{"formula": "SnHfO4", "sg": "I41md", "case": "(110) surface, 9.7 Å film", "xc": "PBE", "specific surface energy [J/m2]": 1.18}
{"formula": "hcp Ag(0001)", "case": "11.8 Å film", "xc": "r2SCAN", "vacuum work function [eV]": 4.45, "experimental value": "Ag (phase not stated): work function 4.26 eV (polycrystal, not well substantiated, photoelectric)"}